When Re(PO4)F in P-1, no. 2 (transition: Néel) is calculated with r2SCAN+rVV10 fit to orders, Monte Carlo, the Néel temperature by the fit to orders is 42 K. When Dion–Jacobson RbLaNb2O7 in P4/mmm, no. 123 is calculated with r2SCAN meta-GGA, the volume is 15.3 Å³ per atom. We ran r2SCAN+U on iron orthoniobate in P2/c, no. 13 and found that its shear modulus is 45.3 GPa and its Young's modulus is 125 GPa. When Ti3MoB2 in Amm2, no. 38 is calculated with r2SCAN meta-GGA, the volume is 12.4 Å³ per atom. We ran r2SCAN+rVV10 on cesium trifluoride in R-3m, no. 166 and found that its volume is 18.5 Å³ per atom. We ran r2SCAN+rVV10 on chlorosilane in Cmc21, no. 36 and found that its density is 1.42 g/cm³, its energy above competing phases is -7 meV/atom and its cohesive energy is 3.01 eV/atom. We ran PBEsol+DMFT at 600 K with U = 6.8 eV, paramagnetic on ferrous sulfide in R32, no. 155 (u: 6.8, double counting: following, kelvin: 600) and found that its paramagnet's gap by DMFT is 0.0 eV, its paramagnet's largest lasting local moment along one axis by DMFT is 3.6 μB and its largest instantaneous local moment along one axis by DMFT is 3.64 μB. As measured, FeS (phase not stated) has a band gap of 0.1 eV. When SrMnIrO6 in P312, no. 149 (element: Li) is calculated with r2SCAN+U, the mean binding energy of Li in the voids is 3.00 eV per atom, the mean voltage on filling with Li is 3.00 V, the swelling on filling with Li is 5.3 %, the energy above rivals once filled with Li is 53 meV per atom and the mean voltage of filling it with Li is 3.00 V. When Sc2CoBe2 in Immm, no. 71 is calculated with r2SCAN meta-GGA, the net magnetic moment is 0.00 μB per atom. We ran r2SCAN+rVV10 on Re3SiAs6 in R-3m and found that its density is 10.45 g/cm³ and its cohesive energy is 4.89 eV/atom. We ran HSE06 hybrid DFT on Cs4Sn3I2Br10 in Cm, no. 8 and found that its theoretical least direct gap is 0.95 eV. We ran r2SCAN+D4 on PH2F3 in P1, no. 1 and found that its energy above competing phases is -6 meV/atom.